amorphous Al2O3 with 7.2 OH groups/nm², Zn atom (in C2H5Zn; bonded to C, and to 2 O of the surface) of the adsorbed product of the step O-H* + ZnEt2 → O-ZnEt* + C2H6, θ = 0.90 nm⁻² / PBEsol ΔSCF on r²SCAN+rVV10 geometries (remark: not checked against measurements; one small patch, and a learned potential made the glass; the surface is metastable, as it has a lower form; the product may have lower forms) / ΔE_B(Zn 2p3/2) relative to Zn bonded to 2 C in gas-phase DEZ -0.80 eV
wurtzite AlN (P63mc), S on N's site next to Zr on Al's site, charge 0, spin 1, about C3v symmetry, nucleus: Al with 4 N at 1.87 to 1.96 Å, 2.76 Å from the atom with the most spin, mean of 3 alike / PBEsol on HSE06 geometries (remark: the isotropic part lacks core polarization) / ²⁷Al isotropic hyperfine coupling constant 5.30 MHz / ²⁷Al anisotropic hyperfine constant b (A∥ = a + 2b) 0.69 MHz
a bilayer of GaSe-type GaInS2 (S-Ga-In-S from the bottom) on ZrS2 in AbC BaaB stacking, sites lettered from the bottom, anions in capitals, strained to a common lattice / rev-vdW-DF2 (remark: not checked against measurements) / energy relative to AbC AccA stacking 11.23 meV per unit cell / vertical distance between the nearest atomic planes of adjacent layers 3.059 angstrom / potential step ΔV (upper minus lower vacuum) -406.5 mV / interlayer shear phonon frequency with the layers treated as rigid 14.4 cm⁻¹ / interlayer breathing mode of rigid layers 32.7 cm⁻¹
hexagonal La2O3, Cr atom occupying a La lattice site, total magnetization (μB): 3 for q = 0, 4 for q = -1 / HISS + one-dimensional multiphonon theory with HSE06 coupling (remark: one vibration describes it poorly; from an extrapolated curve; depends on where the coupling is taken; such values missed their lab check badly, and real capture can be far faster) / direct multiphonon-emission cross section for conduction-band electron capture at 300 K, q = 0 2.6e-16 cm²
wurtzite GaN, Be at an interstitial site paired with a Fe atom occupying a Ga lattice site, charge +2, Cs symmetry, local vibrational mode: the 3rd highest of 5, in a phonon gap / RPBE at r²SCAN's lattice (remark: its lab check passed, but had no case like this) / mode frequency (harmonic) 474 cm⁻¹
non-crystalline InGaZnO4, reaction In-O + H2 → In-H + H-O of one molecule with one In-O bond, at one 2.09 Å bond picked for a low transition state, with the attacked In bonded to 5 O, and the leaving O to 1 Zn and 2 In at angles of 93° and 132° to the bond, at the transition state / r²SCAN+rVV10 (remark: a learned potential made the glass; other bonds change too; reducing the cations instead may be far more favourable) / imaginary wavenumber ν̃‡ with the spectator glass atoms fixed 416 cm⁻¹ / internuclear distance r between the attacked indium and the leaving oxygen 3.50 angstrom / internuclear distance r between the target indium and the molecule's hydrogen atom that attacks it 2.06 angstrom / d(H_attacking–H_transferred) 0.86 angstrom / distance of the transferred hydrogen atom from the leaving oxygen atom 1.45 angstrom
Ni2Si (Pnma), Br migration by the interstitial mechanism, at rest Br takes a site of Si and pushes that atom out, at the highest saddle for diffusion in three dimensions, Br next to 7 Ni and 2 Si, host Si/Ni displaced off the lattice sites / DFT-r2SCAN / minimum Br-Ni distance 2.23 angstrom / minimum Br-Si distance 2.46 angstrom / d(Br–V_Si) with the vacancy at the nearest ideal Si site 0.57 angstrom / d(Br–nearest vacant Ni site) 2.8 angstrom
hydroxylated (101) face of α-cristobalite SiO2 with 4.9 OH nm⁻² present as single silanols, band of the bend of OH bonded to Ru and Si (mixed with the Si-O stretch of O bonded to Ru and Si; one mode per cell) at the reacting site after the step O-Ru(EtCp)* + N2H4 → O-Ru(NHNH2)* + EtCpH (earlier: Ru(EtCp)(dmpd) binds at O-H and loses dmpd as Hdmpd; dmpd = 2,4-dimethylpentadienyl), cell area 1.6 nm² / r²SCAN+rVV10 (remark: not checked against measurements; the product may have lower forms) / surface-normal component of the infrared intensity per cell 150 km/mol